{"compound": "Pd6AuZn", "space_group": "P4/mmm, no. 123", "system": "neutral missing Pd atom (VPd) (next to 2 Au, 8 Pd and 2 Zn), 32-atom cell, from the pure elements", "method": "MACE-MPA-0 (machine-learned potential)", "ΔE_f [eV]": 1.1}
{"compound": "Pd8Sn", "space_group": "I4/mmm, no. 139", "system": "(110) slab, 11.7 Å film", "method": "DFT-HSE06", "remark": "doubtful", "electron work function [eV]": 4.9}
{"compound": "Sc4FeCo3", "system": "(100)-cut slab, about 9 Å thick ({110} on the underlying cubic axes), with Ir for the outermost Co", "method": "DFT-r2SCAN", "DOS within ~0.2 eV of E_F [states/eV per atom]": 0.709, "spin polarisation near the Fermi level [%]": -35.58, "maximum atom-resolved spin moment [Bohr magnetons]": 2.435}
{"compound": "Nb2RuSi2", "space_group": "P4/mbm, no. 127", "system": "(100) slab, 9.1 Å film", "method": "DFT-HSE06", "computed energy gap [eV]": 0.0}
{"compound": "IrAlO4", "space_group": "P2_1/c, no. 14", "method": "MACE-MPA-0 (machine-learned potential)", "mean atomic volume [Å^3/atom]": 10}
{"compound": "ordered Al0.125Ga0.875B2", "space_group": "P6/mmm, no. 191", "method": "DFT-PBEsol", "ΔE_f [eV/atom]": 0.3}
{"compound": "LaScAl2", "space_group": "Fm-3m, no. 225", "method": "DFT-r2SCAN", "DOS within ~0.4 eV of E_F [states/eV per atom]": 0.450}
{"compound": "TaV5C6", "space_group": "C2/m, no. 12", "system": "(010) slab, 8.9 Å film", "method": "r²SCAN+D3(BJ)", "DOS within ~0.2 eV of E_F [states/eV per atom]": 0.465}
{"compound": "ordered AgIn0.5Ga0.5SeTe", "space_group": "C2, no. 5", "system": "(100) slab, 6.2 Å film", "method": "DFT-r2SCAN", "remark": "doubtful: the cells may differ in a second way, such as a distortion that only some of them made, so their differences needn't come from the stated change", "electron affinity (EA) [eV]": 4.5}
{"compound": "NbW2MoS8", "space_group": "Pm, no. 6", "system": "two-dimensional crystal, 1 layer", "method": "HSE06+D3(BJ)", "DOS within ~0.2 eV of E_F [states/eV per atom]": 0.184}
{"compound": "V3Mo5", "space_group": "Im-3m, no. 229", "system": "neutral missing vanadium atom (Va_V), 32-atom cell, Mo-rich", "method": "DFT-PBEsol", "ΔE_f [eV]": 3.6}
{"compound": "BaHg2", "space_group": "Imma, no. 74", "system": "neutral missing Hg atom (VHg), 24-atom cell", "method": "DFT-PBEsol", "DOS within ~0.4 eV of E_F [states/eV per atom]": 0.731}